Crystal & Symmetry & System & Theory & Remark & Result & measured \\
\hline
Ti2CSi MAX phase & - & - & PBEsol & doubtful & near-Fermi-level density of states (DOS, window half-width ≈ 0.2 eV) 0.363 states/eV per atom & - \\
Mn2N & Pnnm & +1% biaxial strain in the (001) plane & PBEsol & - & near-Fermi-level density of states (DOS, window half-width ≈ 0.2 eV) 0.763 states/eV per atom; spin polarisation of the electronic states near the Fermi level 4.42 %; maximum site-projected spin moment 1.694 μB; strain energy E_s 1.971 meV/atom; average in-plane stress (tensile positive) 3.762 GPa & unstrained Mn2N (orthorhombic, Pbcn): ordered moment 1.6 μB (for Mn, 120 K) \\
intermetallic Pd4Ni4Pt & I4/mmm & - & HSE12s & doubtful: the cells may be in different spin or electronic states, so their differences needn't come from the stated change & near-Fermi-level density of states (DOS, window half-width ≈ 0.2 eV) 0.427 states/eV per atom; spin polarisation of the electronic states near the Fermi level -48.79 %; maximum site-projected spin moment 1.474 μB & - \\
MnB4 (manganese boride) & Immm & - & PBEsol & - & near-Fermi-level density of states (DOS, window half-width ≈ 0.2 eV) 0.155 states/eV per atom; spin polarisation of the electronic states near the Fermi level -13.96 %; maximum site-projected spin moment 0.537 μB & - \\
Mg5Zn3 & Cmmm & on the lattice of Mg5Au3 & LDA & - & near-Fermi-level density of states (DOS, window half-width ≈ 0.2 eV) 0.344 states/eV per atom & - \\
YFe2NiGa4 & R-3m & - & LDA & - & near-Fermi-level density of states (DOS, window half-width ≈ 0.2 eV) 1.022 states/eV per atom; spin polarisation of the electronic states near the Fermi level -47.20 %; maximum site-projected spin moment 1.558 μB & - \\
intermetallic Pd3Al & Pm-3m & - & r2SCAN & - & near-Fermi-level density of states (DOS, window half-width ≈ 0.2 eV) 0.747 states/eV per atom; average v_F 3.742 10⁵ m/s; Voigt–Reuss–Hill shear modulus 57.52 GPa; E_Hill 156.2 GPa; elastic constant C11 222.6 GPa; elastic constant C12 164.1 GPa & - \\
inverse perovskite Sc3InN & - & uniaxially strained by +1% along [001] & vdW-DF-cx & - & near-Fermi-level density of states (DOS, window half-width ≈ 0.2 eV) 0.473 states/eV per atom; strain energy E_s 1.169 meV/atom; uniaxial stress (tension positive) 2.013 GPa & - \\
intermetallic HfPd2In & P4/mmm & uniaxially strained by +0.75% along [100] & PBEsol & - & near-Fermi-level density of states (DOS, window half-width ≈ 0.2 eV) 0.509 states/eV per atom; average v_F 4.076 10⁵ m/s; strain energy E_s 0.283 meV/atom; uniaxial stress (tension positive) 0.593 GPa & - \\
Ta2Ir & I4/mmm & -1% uniaxial strain along [001] & MN12-L & - & near-Fermi-level density of states (DOS, window half-width ≈ 0.2 eV) 0.971 states/eV per atom; average v_F 3.567 10⁵ m/s & - \\
KCaSn2O6 (potassium calcium tin oxide) & Cmmm & - & GAM & - & near-Fermi-level density of states (DOS, window half-width ≈ 0.2 eV) 0.712 states/eV per atom & - \\
intermetallic WNi & Pmma & - & BLYP & - & near-Fermi-level density of states (DOS, window half-width ≈ 0.2 eV) 0.821 states/eV per atom; average v_F 3.667 10⁵ m/s & - \\
Al2Ga2N3As & P3m1 & uniaxial strain ∥ [0001]: -3.6%, transverse dimensions constant & OFR2 & - & near-Fermi-level density of states (DOS, window half-width ≈ 0.2 eV) 0.086 states/eV per atom; strain energy E_s 14.38 meV/atom; uniaxial stress (tension positive) -10.19 GPa & - \\
YbRu3B2 & P6/mmm & - & r2SCAN-L & - & near-Fermi-level density of states (DOS, window half-width ≈ 0.2 eV) 0.983 states/eV per atom & - \\
intermetallic Hf4Ru5Zn & P4/mmm & at a pressure of 5 GPa & r2SCAN & - & near-Fermi-level density of states (DOS, window half-width ≈ 0.2 eV) 0.318 states/eV per atom & - \\
Fe2AsO & Imma & - & PBEsol & - & near-Fermi-level density of states (DOS, window half-width ≈ 0.2 eV) 0.922 states/eV per atom; maximum site-projected spin moment 2.371 μB & - \\